DFT results

[Boltzmann equation in r²SCAN] AgZn2InTe4 (I-4, No. 82), temperature: 300: mean lattice thermal conductivity at 300 K by the Boltzmann equation in r2SCAN = 3.77 W/(m K), lattice thermal conductivity in r2SCAN at 300 K in the worst direction = 3.73 W/(m K), ratio of the lattice thermal conductivity in r2SCAN at 300 K in the best direction to that in the worst = 1.01, mean width of the phonons, as a share of their frequency, in r2SCAN at 300 K = 1.6 %, share of the lattice thermal conductivity that is tunnelling between modes at 300 K by the Boltzmann equation in r2SCAN = 2.29 %
[r2SCAN] Pd5Ge (C2/m, No. 12), (20-3) surface: work function = 4.91 eV